DFT results

AlN, Fe_Al, charge -1, spin 2, about Cs symmetry, nucleus: Al with 4 N at 1.84 to 1.91 Å, 3.09 Å from the atom with the most spin by HSE06 (remark: the isotropic part lacks core polarization) -> isotropic ²⁷Al hyperfine coupling a 2.03 MHz, axial ²⁷Al hyperfine coupling b (A∥ = a + 2b) 0.63 MHz